DFT results

Formula, System, Method, Remark, Result
"bare WC(0001), ending in W", "ordered monolayer of the carboxylic acid C11H5F17O2 (R-COOH → RCOO* + ½ H2, R = 1H,1H,2H,2H-perfluorodecyl), 3.42 molecules per nm², 1 per cell", rev-vdW-DF2, "a carboxylate has bent over, and binds through its carbon too", "number of gauche defects in the chains 0 per cell; average number of bonds between adsorbate and surface, Nb 5 per molecule; average O–W bond length (molecule–surface) 2.03 Å; average C–W bond length (molecule–surface) 2.52 Å"
bare rutile TiO2(110), "ordered monolayer of the carboxylic acid C12H25NO2 (R-COOH → RCOO* + H*, R = 11-aminoundecyl, H* on a surface anion), 2.61 molecules per nm², 1 per cell", rev-vdW-DF2, sensitive to the slab's thickness, "number of gauche defects in the chains 0 per cell; average number of bonds between adsorbate and surface, Nb 2 per molecule; average O–Ti bond length (molecule–surface) 2.08 Å"